Computed values

Crystal & Space group & Theory & Remark & Decomposition energy for release of solid S [eV per S atom] \\
\hline
Y2SbS3 & P-3m1 & r²SCAN+rVV10 & the crystal is unstable & 1.74 \\